First-principles data

When C10H4Bi2S2 [No. 14] is calculated with r²SCAN+D3(BJ), the average distance from the Bi site to its first coordination shell is 2.168 Å.